The reaction B(CH3)3(g) → B(CH3)2* + CH3* (dissociative adsorption) at the two atoms of one dimer (bare Si and bare Si) on (2×1)-reconstructed Si(001) slab with the remaining surface sites capped by Cl atoms (A_cell = 2.36 nm²) was studied in transition-state theory on HSE06-D3(BJ)//r²SCAN+rVV10 (remark: r2SCAN+rVV10 missed its lab check on barriers), where its common logarithm of the reaction rate in s⁻¹ per open site under 1 Torr of reactant gas at 400 °C equals 3.0, its common logarithm of the reaction rate in s⁻¹ per open site under 1 Torr of reactant gas at 600 °C equals 2.6, its common logarithm of the reaction rate in s⁻¹ per open site under 1 Torr of reactant gas at 800 °C equals 2.4, its common logarithm of the reaction rate in s⁻¹ per open site under 1 Torr of reactant gas at 1000 °C equals 2.3, its log10 of the rate constant (s⁻¹) for reaction from the adsorbed state at 400 °C equals 9.8 and its log10 of the rate constant (s⁻¹) for reaction from the adsorbed state at 600 °C equals 10.0.